Q: What does DFT (r2SCAN) give for CrVH2 (R-3m, #166) (without spin polarization)?
A: The formation energy is 0.00 eV/atom.